When trigonal TaSn2S3Se3 (space group P3m1) is calculated with rVV10, the DOS within ~0.4 eV of E_F is 0.289 states/eV per atom, the polycrystalline shear modulus in the Voigt-Reuss-Hill approximation is 21.34 GPa, the Young's modulus E in the Hill approximation is 54.00 GPa, the second-order elastic constant C11 is 114.7 GPa, the second-order elastic constant C12 is 33.43 GPa and the second-order elastic constant C13 is 15.48 GPa.

We ran r2SCAN meta-GGA on trigonal Ba3Sc2HfO9 (space group P-3m1) and found that its DOS within ~0.4 eV of E_F is 0.806 states/eV per atom.

We ran r2SCAN meta-GGA on a neutral Zr-on-Cu antisite in HfZrCu2Sn4 (space group P4mm) (32-atom cell) and found that its DOS within ~0.4 eV of E_F is 0.395 states/eV per atom.

When Nb2Cr3Al (space group R-3m) is calculated with HSEsol, the DOS within ~0.4 eV of E_F is 0.411 states/eV per atom.

When the neutral point defect Vac_Ru (site 1 of 2) in cubic Ti6Ru7Al16 (space group Fm-3m) (29 atoms per supercell) is calculated with LAK, the DOS within ~0.4 eV of E_F is 0.698 states/eV per atom.

We ran mBEEF on MgSc2Si2 (space group P4/mbm) and found that its DOS within ~0.4 eV of E_F is 0.339 states/eV per atom.

When a neutral Sc vacancy (site 1 of 3) in Sc5N4 (space group R-3m) (36-atom cell) is calculated with HISS, the DOS within ~0.4 eV of E_F is 0.258 states/eV per atom.

When the neutral point defect Se_i in orthorhombic Ta3MoS6Se2 (space group Imm2) (24 atoms per supercell) is calculated with DFT-LDA, the DOS within ~0.4 eV of E_F is 0.362 states/eV per atom.

We ran r2SCAN+SOC on hexagonal SrAg2Al3 (space group P6/mmm) and found that its DOS within ~0.4 eV of E_F is 0.262 states/eV per atom.

We ran DFT-LDA on the point defect Co_Ru (site 5 of 7) in trigonal Ru7Rh2Ni (space group P3m1) (dopant: Co, 14.3%) and found that its DOS within ~0.4 eV of E_F is 1.118 states/eV per atom, its spin polarisation of the electronic states near the Fermi level is -0.72 %, its M_tot per cell is 1.561 μ_B and its largest single-site spin moment (m_max) is 1.284 μ_B.

We ran HSE03 on the neutral point defect Vac_Pt in orthorhombic Pt2CuAl (space group Pmmm) (32 atoms per supercell) and found that its DOS within ~0.4 eV of E_F is 0.212 states/eV per atom.

When the point defect As_Al in C38-type MnAlGe (1 out of 8) is calculated with HSE06 hybrid DFT, the DOS within ~0.4 eV of E_F is 0.333 states/eV per atom, the spin polarisation of the electronic states near the Fermi level is -26.04 %, the M_tot per cell is 26.5 μ_B and the largest single-site spin moment (m_max) is 3.608 μ_B.